DFT results

Within PET-MAD-S 1.6+D3(BJ) (machine-learned potential), InSe (indium(II) selenide) (space group C2/m) ((100)-plane biaxial strain: -1.5%, cell clamped out of plane) (remark: doubtful: it relaxed to a cell whose proportions differ from the given one's by over 8%) is found to have an E(ε) − E(0) of 3.078 meV per atom and a mean in-plane normal stress in the tension-positive convention of -1.262 GPa.

Within GGA-PBEsol, CoIn8 (space group P-62m) ((0001) biaxial strain, ε = +0.75%) (remark: doubtful) is found to have an E(ε) − E(0) of 0.569 meV per atom.

Sr3SiO (space group Pnma) (+0.75% shear strain between [100] and [010]) was studied in r²SCAN, where its E(ε) − E(0) equals 0.176 meV per atom and its stress in shear equals 0.287 GPa.

Ti7Bi (space group I4/mmm) ((110)-plane biaxial strain: +3%, cell clamped out of plane) was studied in GGA-PBEsol, where its E(ε) − E(0) equals 25.01 meV per atom and its mean in-plane normal stress in the tension-positive convention equals 7.222 GPa.

An isolated sheet of OsReO6 (isotropic in-plane strain of +1.6%) was studied in PET-OMat-S (machine-learned potential), where its E(ε) − E(0) equals 8.435 meV per atom and its mean normal membrane stress (tension positive) equals 4.553 N/m.

Within PET-OMat-S (machine-learned potential), ordered Ta0.5Nb0.5As (space group Imm2) ((001) biaxial strain, ε = +2.4%) is found to have an E(ε) − E(0) of 19.06 meV per atom and a mean in-plane normal stress in the tension-positive convention of 7.056 GPa.

Within MACE-MPA-0 (machine-learned potential), β-trilithium tantalate (space group C2/c) (-3% axial strain in the [100] direction) is found to have an E(ε) − E(0) of 2.693 meV per atom and a uniaxial stress (tension positive) of -3.027 GPa.

Within r²SCAN, Cu2CdSnSeTe3 (space group Cm) (ε = -3% along [100], all other strain components zero) is found to have an E(ε) − E(0) of 7.304 meV per atom and a uniaxial stress (tension positive) of -2.691 GPa.

RbCaH3 (space group Pm-3m) (+1.6% biaxial strain in the (001) plane) was studied in PBEsol+D3(BJ), where its E(ε) − E(0) equals 1.840 meV per atom and its mean in-plane normal stress in the tension-positive convention equals 1.029 GPa.

Within SevenNet-0 (machine-learned potential), Ti4NbCo5 (space group P4/mmm) ((100)-plane biaxial strain: -2.4%, cell clamped out of plane) is found to have an E(ε) − E(0) of 17.57 meV per atom and a mean in-plane normal stress in the tension-positive convention of -9.268 GPa.

ramsdellite TiO2 (space group Pnma) (+1.2% uniaxial strain along [001]) was studied in r²SCAN, where its E(ε) − E(0) equals 0.392 meV per atom and its uniaxial stress (tension positive) equals 0.946 GPa.

ZrPdSi (space group Pnma) (+4.5% biaxial strain in the (001) plane, other dimensions held) was studied in r²SCAN, where its E(ε) − E(0) equals 71.59 meV per atom and its mean in-plane normal stress in the tension-positive convention equals 13.87 GPa.

Co2PtNi (space group Amm2) (-4.5% biaxial strain in the (100) plane, other dimensions held) was studied in EAM (force field), where its E(ε) − E(0) equals 78.94 meV per atom and its mean in-plane normal stress in the tension-positive convention equals -27.43 GPa.

Within PET-OMat-S (machine-learned potential), FePt3 (space group I4/mmm) ((001)-plane biaxial strain: +1.5%, cell clamped out of plane) is found to have an E(ε) − E(0) of 9.037 meV per atom and a mean in-plane normal stress in the tension-positive convention of 6.397 GPa.

Within EAM (force field), MoNi3 (space group Pmmn) ((010) biaxial strain, ε = -1.2%) (remark: doubtful: it relaxed to a cell whose proportions differ from the given one's by over 8%) is found to have an E(ε) − E(0) of 2.958 meV per atom and a mean in-plane normal stress in the tension-positive convention of -3.319 GPa.

Within r²SCAN, delafossite LaCuO2 (space group R-3m) ((11-20) biaxial strain, ε = -3%) is found to have an E(ε) − E(0) of 20.33 meV per atom and a mean in-plane normal stress in the tension-positive convention of -6.108 GPa.

Sc3InAl2N6 (space group Amm2) (-2.4% uniaxial strain along [010]) was studied in r²SCAN, where its E(ε) − E(0) equals 6.238 meV per atom and its uniaxial stress (tension positive) equals -7.847 GPa.

Al4SiC4 (space group P63mc) (-1% biaxial strain in the (0001) plane) was studied in PET-OMAD-S+D3(BJ) (machine-learned potential), where its E(ε) − E(0) equals 3.236 meV per atom and its mean in-plane normal stress in the tension-positive convention equals -4.888 GPa.

Within EAM (force field), Ti3Al (space group P63/mmc) (-1.2% biaxial strain in the (10-10) plane) is found to have an E(ε) − E(0) of 3.507 meV per atom and a mean in-plane normal stress in the tension-positive convention of -2.772 GPa.

D019 WCo3 (space group P63/mmc) (+2.4% biaxial strain in the (0001) plane, other dimensions held) was studied in HSE (remark: doubtful), where its E(ε) − E(0) equals 8.783 meV per atom and its mean in-plane normal stress in the tension-positive convention equals 1.476 GPa.

Ag5PO4F2 (space group Amm2) (+3% axial strain in the [100] direction) was studied in GGA-PBEsol, where its E(ε) − E(0) equals 2.137 meV per atom and its uniaxial stress (tension positive) equals 1.588 GPa.

Within SevenNet-0+D3(BJ) (machine-learned potential), NaBaTiBiO6 (space group F-43m) (+1% biaxial strain in the (001) plane, other dimensions held) is found to have an E(ε) − E(0) of 2.684 meV per atom and a mean in-plane normal stress in the tension-positive convention of 3.068 GPa.

ordered GeSe0.5Te0.5 (space group Cm) ((001) biaxial strain, ε = +1.5%) was studied in SevenNet-0 (machine-learned potential), where its E(ε) − E(0) equals 1.402 meV per atom and its mean in-plane normal stress in the tension-positive convention equals 0.547 GPa.

Within r²SCAN, ilmenite-type CuVO3 (space group R-3) (+3% uniaxial strain along [0001]) is found to have an E(ε) − E(0) of 4.144 meV per atom and a uniaxial stress (tension positive) of 4.838 GPa.